Computed values

Compound & System & Theory & Post-reaction HOMO level of the slab relative to E$_{vac}$ (any gaseous by-product removed) [eV] & Vacuum-aligned lowest empty level of the slab after reaction and purge of any gaseous product [eV] & Δμ$_{z}$ per cell (z outward, surface after the step minus surface before, any gaseous product removed) [e Å] \\
\hline
α-cristobalite SiO$_{2}$(101) surface with 4.9 single silanol groups/nm² & reaction O-SiHMe2* + H → O-SiHMe(CH2)* + H2 (hydrogen abstraction by a radical; following O-H* + SiH2Me2 → O-SiHMe2* + H2; the grafted Si is bonded to one O of the surface), lateral cell size 1.63 nm² & r2SCAN+rVV10 & -6.37 & -3.27 & -0.03 \\